Relaxed structures from a DFT study of PH3 adsorbed on bare rutile GeO2(110)

They can include metastable forms and reference structures, such as a clean host or a free molecule. Learned potentials proposed many of the starting structures, and made any amorphous part.

A slab (Ge48H3O96P), relaxed in r2SCAN+rVV10 with the first 72 atoms held:
148
Lattice="10.6193 0 0 3.3333 10.0826 0 0 0 29" pbc="T T F"
O 6.471 0.84 5
O 8.796 2.521 5
O 11.121 4.201 5
O 2.828 5.881 5
O 5.153 7.562 5
O 7.479 9.242 5
Ge 5.308 0 6.067
Ge 7.633 1.681 6.067
Ge 9.959 3.361 6.067
Ge 12.284 5.041 6.067
Ge 3.99 6.722 6.067
Ge 6.316 8.402 6.067
O 8.778 0.096 6.162
O 4.163 1.584 6.163
O 11.103 1.776 6.162
O 6.489 3.264 6.163
O 2.809 3.457 6.162
O 8.814 4.944 6.163
O 5.135 5.137 6.162
O 11.139 6.625 6.163
O 7.46 6.818 6.162
O 2.846 8.305 6.163
O 9.786 8.498 6.162
O 5.171 9.986 6.163
Ge 10.618 0 6.459
Ge 2.324 1.68 6.459
Ge 4.649 3.361 6.459
Ge 6.975 5.041 6.459
Ge 9.3 6.722 6.459
Ge 11.626 8.402 6.459
O 6.47 0.84 7.44
O 8.796 2.52 7.44
O 11.121 4.2 7.44
O 2.827 5.881 7.44
O 5.153 7.561 7.44
O 7.478 9.242 7.44
O 10.617 0 8.256
O 2.323 1.68 8.256
O 4.649 3.361 8.256
O 6.974 5.041 8.256
O 9.299 6.722 8.256
O 11.625 8.402 8.256
Ge 6.47 0.84 9.282
Ge 8.795 2.52 9.282
Ge 11.121 4.2 9.282
Ge 2.827 5.881 9.282
Ge 5.152 7.561 9.282
Ge 7.478 9.242 9.282
O 8.347 0.692 9.391
O 4.593 0.988 9.39
O 10.672 2.372 9.391
O 6.918 2.668 9.39
O 2.378 4.053 9.391
O 9.244 4.349 9.39
O 4.704 5.733 9.391
O 11.569 6.029 9.39
O 7.029 7.413 9.391
O 3.276 7.71 9.39
O 9.355 9.094 9.391
O 5.601 9.39 9.39
Ge 1.161 0.84 9.512
Ge 3.486 2.52 9.512
Ge 5.811 4.201 9.512
Ge 8.137 5.881 9.512
Ge 10.462 7.562 9.512
Ge 12.788 9.242 9.512
O 10.617 -0.001 10.677
O 2.323 1.68 10.677
O 4.649 3.36 10.677
O 6.974 5.041 10.677
O 9.3 6.721 10.677
O 11.625 8.402 10.677
O 8.786 2.507 11.248
O 11.126 4.198 11.244
O 2.83 5.877 11.25
O 5.153 7.556 11.244
O 7.494 9.247 11.248
O 6.473 0.836 11.272
Ge 9.955 3.356 12.39
Ge 1.666 5.038 12.412
Ge 3.992 6.719 12.412
Ge 6.32 8.403 12.39
Ge 5.322 0.008 12.453
O 4.198 1.535 12.54
Ge 7.62 1.668 12.453
O 11.068 1.826 12.536
O 6.523 3.215 12.54
O 2.773 3.507 12.54
O 8.852 4.892 12.52
O 5.098 5.187 12.54
O 11.179 6.569 12.526
O 7.424 6.866 12.536
O 2.885 8.25 12.526
O 5.208 9.933 12.52
O 8.745 0.141 12.553
Ge 2.324 1.677 12.64
Ge 4.651 3.356 12.644
Ge 6.976 5.039 12.639
Ge 9.302 6.715 12.637
Ge 11.628 8.397 12.639
O 9.753 8.543 12.553
Ge 3.336 10.078 12.637
O 8.809 2.542 13.647
O 7.453 9.236 13.647
O 6.465 0.846 13.737
O 11.123 4.205 13.664
O 2.826 5.882 13.672
O 5.148 7.561 13.664
O 2.322 1.673 14.485
O 4.651 3.357 14.49
O 6.981 5.04 14.485
O 9.313 6.682 14.48
O 11.65 8.367 14.483
O 3.364 10.056 14.48
Ge 8.818 2.528 15.427
Ge 7.463 9.223 15.427
Ge 11.134 4.203 15.456
Ge 2.832 5.874 15.463
Ge 5.146 7.55 15.456
Ge 6.486 0.817 15.636
O 8.38 0.754 15.656
O 4.592 0.898 15.747
O 10.652 2.426 15.747
O 7.005 2.641 15.747
O 6.984 7.449 15.747
O 9.285 9.082 15.656
Ge 3.495 2.496 15.842
O 2.352 4.1 15.765
Ge 5.832 4.184 15.842
O 9.3 4.298 15.77
O 4.667 5.773 15.765
O 11.618 5.979 15.787
O 3.308 7.648 15.787
Ge 10.45 7.56 15.825
O 5.631 9.321 15.77
Ge 12.793 9.253 15.825
Ge 1.165 0.833 15.856
Ge 8.141 5.874 15.856
O 10.612 -0.001 16.927
O 2.324 1.679 16.931
O 4.682 3.313 16.921
O 6.975 5.04 16.931
O 9.301 6.726 16.927
O 11.569 8.479 16.91
P 6.594 0.671 18.096
H 7.884 0.761 18.642
H 9.438 9.558 18.645
H 5.874 1.668 18.776

A slab (Ge48H3O96P), relaxed in r2SCAN+rVV10 with the first 72 atoms held:
148
Lattice="10.6193 0 0 3.3333 10.0826 0 0 0 29" pbc="T T F"
O 6.471 0.84 5
O 8.796 2.521 5
O 11.121 4.201 5
O 2.828 5.881 5
O 5.153 7.562 5
O 7.479 9.242 5
Ge 5.308 0 6.067
Ge 7.633 1.681 6.067
Ge 9.959 3.361 6.067
Ge 12.284 5.041 6.067
Ge 3.99 6.722 6.067
Ge 6.316 8.402 6.067
O 8.778 0.096 6.162
O 4.163 1.584 6.163
O 11.103 1.776 6.162
O 6.489 3.264 6.163
O 2.809 3.457 6.162
O 8.814 4.944 6.163
O 5.135 5.137 6.162
O 11.139 6.625 6.163
O 7.46 6.818 6.162
O 2.846 8.305 6.163
O 9.786 8.498 6.162
O 5.171 9.986 6.163
Ge 10.618 0 6.459
Ge 2.324 1.68 6.459
Ge 4.649 3.361 6.459
Ge 6.975 5.041 6.459
Ge 9.3 6.722 6.459
Ge 11.626 8.402 6.459
O 6.47 0.84 7.44
O 8.796 2.52 7.44
O 11.121 4.2 7.44
O 2.827 5.881 7.44
O 5.153 7.561 7.44
O 7.478 9.242 7.44
O 10.617 0 8.256
O 2.323 1.68 8.256
O 4.649 3.361 8.256
O 6.974 5.041 8.256
O 9.299 6.722 8.256
O 11.625 8.402 8.256
Ge 6.47 0.84 9.282
Ge 8.795 2.52 9.282
Ge 11.121 4.2 9.282
Ge 2.827 5.881 9.282
Ge 5.152 7.561 9.282
Ge 7.478 9.242 9.282
O 8.347 0.692 9.391
O 4.593 0.988 9.39
O 10.672 2.372 9.391
O 6.918 2.668 9.39
O 2.378 4.053 9.391
O 9.244 4.349 9.39
O 4.704 5.733 9.391
O 11.569 6.029 9.39
O 7.029 7.413 9.391
O 3.276 7.71 9.39
O 9.355 9.094 9.391
O 5.601 9.39 9.39
Ge 1.161 0.84 9.512
Ge 3.486 2.52 9.512
Ge 5.811 4.201 9.512
Ge 8.137 5.881 9.512
Ge 10.462 7.562 9.512
Ge 12.788 9.242 9.512
O 10.617 -0.001 10.677
O 2.323 1.68 10.677
O 4.649 3.36 10.677
O 6.974 5.041 10.677
O 9.3 6.721 10.677
O 11.625 8.402 10.677
O 6.486 0.845 11.248
O 11.111 4.187 11.248
O 2.832 5.879 11.244
O 5.155 7.558 11.25
O 7.479 9.237 11.244
O 8.798 2.517 11.272
Ge 5.312 0.001 12.39
Ge 12.281 5.037 12.39
Ge 3.991 6.719 12.412
Ge 6.317 8.399 12.412
O 4.2 1.531 12.521
Ge 7.648 1.688 12.453
O 6.524 3.215 12.541
Ge 9.946 3.349 12.453
O 2.774 3.506 12.535
O 8.849 4.896 12.54
O 5.098 5.188 12.539
O 11.177 6.573 12.521
O 7.423 6.868 12.539
O 2.885 8.25 12.527
O 9.749 8.547 12.535
O 5.211 9.93 12.526
O 8.745 0.141 12.552
Ge 2.328 1.676 12.637
O 11.071 1.821 12.552
Ge 4.65 3.358 12.64
Ge 6.977 5.037 12.644
Ge 9.302 6.719 12.639
Ge 11.627 8.396 12.637
Ge 3.334 10.078 12.64
O 6.445 0.833 13.647
O 11.135 4.222 13.647
O 8.791 2.526 13.737
O 2.829 5.885 13.664
O 5.152 7.562 13.671
O 7.474 9.241 13.664
O 2.355 1.656 14.48
O 4.646 3.355 14.485
O 6.976 5.039 14.49
O 9.305 6.722 14.485
O 11.638 8.364 14.48
O 3.355 10.049 14.483
Ge 6.455 0.821 15.428
Ge 11.143 4.209 15.428
Ge 2.839 5.884 15.456
Ge 5.157 7.555 15.463
Ge 7.471 9.231 15.456
Ge 8.811 2.499 15.636
O 8.277 0.681 15.658
O 10.704 2.435 15.658
O 6.916 2.579 15.746
O 2.358 4.107 15.748
O 9.329 4.323 15.746
O 9.309 9.131 15.748
Ge 1.165 0.851 15.825
O 4.623 0.919 15.769
Ge 5.819 4.177 15.842
O 4.677 5.781 15.766
Ge 8.156 5.866 15.842
O 11.625 5.979 15.769
O 6.992 7.455 15.766
O 3.323 7.66 15.786
Ge 12.775 9.241 15.825
O 5.633 9.329 15.786
Ge 3.49 2.514 15.857
Ge 10.466 7.555 15.856
O 10.562 0.076 16.911
O 2.317 1.68 16.927
O 4.649 3.359 16.931
O 7.008 4.994 16.921
O 9.3 6.721 16.931
O 11.626 8.406 16.927
P 8.913 2.357 18.096
H 8.426 1.16 18.644
H 10.203 2.449 18.643
H 8.193 3.355 18.776
